DFT results

## tetragonal HfFeGe [P4/nmm, No. 129], (001) slab, 12.4 Å film
DFT (r2SCAN) results
surface energy: 1.12 J/m2

## monoclinic HfSSe [C2/m, No. 12], 2D slab, 2 layers
DFT (r2SCAN) results
mean electron effective mass: 0.38 m_e

## rhombohedral LaYBi2 [R-3m, No. 166], Si substitutional on Bi (SiBi), 1 in 14
DFT (r2SCAN) results
substitution energy: 1.48 eV

## Ta3Nb5Pb [Imm2]
r2SCAN+rVV10 results
volume: 18.6 Å³/atom

## tetragonal MnFeAl2 [I-4m2, No. 119], (100) slab, 3.6 Å film
TASK results
remark: doubtful
work function: 3.64 eV

## monoclinic Y6Se2S3 [C2/m, No. 12], La substitutional on Y (LaY) (next to 6 S), 1 in 18
DFT (r2SCAN) results
substitution energy: -0.21 eV

## tetragonal NbMo4 [I4/m, No. 87], (100) slab, 3.5 Å film
PET-OMat-S (machine-learned potential) results
surface energy: 2.81 J/m2

## γ-Ti3O5, Be substitutional on O (BeO) (site 1 of 3), 1 in 20
DFT (r2SCAN) results
lattice constant a: 10.03 Å
lattice constant b: 5.097 Å
lattice constant c: 7.090 Å
change in volume per atom: -0.139 %

## rhombohedral LaScSe2 [R-3m, No. 166], (11-20) slab, 4.0 Å film
DFT (PBEsol) results
surface energy: 0.90 J/m2

## MgHfBi, (100) slab, about 11 Å thick ({110} on the underlying tetragonal axes), with Cd for the outermost Mg
DFT (r2SCAN) results
density of states within about 0.2 eV of the Fermi level: 0.381 states/eV per atom

## monoclinic CaPdAu [C2/m, No. 12], Cd substitutional on Au (CdAu), 1 in 12
hybrid DFT (HSE06) results
density of states within about 0.4 eV of the Fermi level: 0.283 states/eV per atom

## rhombohedral Ba2BiTaO6, Rh substitutional on Ta (RhTa), 1 in 4
PBEsol+SOC results
net spin moment of the cell: 1.91 μB
largest spin moment on one atom: 0.983 μB
largest orbital moment on one atom, in size: 0.149 μB

## trigonal SrCaCu2P2 [P-3m1, No. 164], neutral Cu-site vacancy (VCu), 24-atom cell
hybrid DFT (HSE06) results
density of states within about 0.4 eV of the Fermi level: 0.147 states/eV per atom

## triclinic Zr3Pd4Sb4 [P1, No. 1], neutral Zr-site vacancy (VZr) (8-fold site), 33-atom cell, from the pure elements
DFT-LDA results
remark: doubtful: it includes the strain energy of another functional's geometry
formation energy: 2.75 eV

## tetragonal Mn3Ge [I4/mmm, No. 139], neutral Mn antisite on the Ge site (MnGe), 32-atom cell, Mn-rich
DFT (PBEsol) results
formation energy: 0.23 eV

## monoclinic Sc5GeTe5 [C2/m, No. 12]
r2SCAN+SOC results
remark: doubtful: it includes the strain energy of another functional's geometry
formation energy: -1.35 eV/atom

## rhombohedral SrMg2Pt [R3m, No. 160], (11-20) slab, 13.8 Å film
hybrid DFT (HSE06) results
remark: doubtful: it includes the strain energy of another functional's geometry
surface energy: 0.72 J/m2

## tetragonal CaRhCoP2 [I-4m2, No. 119], (100) slab, 7.8 Å film
optPBE-vdW results
density of states within about 0.2 eV of the Fermi level: 0.469 states/eV per atom
largest spin moment on one atom: 0.000 μB

## triclinic In4Al3AsSb6 [P1, No. 1], neutral Sb-site vacancy (VSb) (site 2 of 6), 28-atom cell, from the pure elements
DFT (r2SCAN) results
formation energy: 3.06 eV

## rhombohedral ZrBrCl [R3m, No. 160], 2D slab, 2 layers
HSE06+D3(BJ) results
remark: doubtful
electron affinity: 3.27 eV

## monoclinic YMoN3 [P2_1/m, No. 11]
hybrid DFT (HSE06) results
lattice constant a: 5.540 Å
lattice constant b: 3.653 Å
lattice constant c: 7.982 Å
density: 4.956 g/cm³
mean distance to the nearest neighbour: 1.930 Å
β of the conventional cell: 109.8 °

## Ge8SSe3Te4 [Pm], neutral Ge vacancy (site 4 of 8), 32-atom cell
hybrid DFT (HSE06) results
theoretical widest gap near the Fermi level: 0.694 eV
theoretical gap between filled and empty levels: 0.000 eV

## orthorhombic Pt6Cu5Al [Cmmm, No. 65], (010) slab, 11.7 Å film
hybrid DFT (HSE06) results
density of states within about 0.2 eV of the Fermi level: 0.275 states/eV per atom

## monoclinic InAlPSb [P2_1/m, No. 11], neutral Al-site vacancy (VAl), 32-atom cell
DFT (r2SCAN) results
density of states within about 0.4 eV of the Fermi level: 0.318 states/eV per atom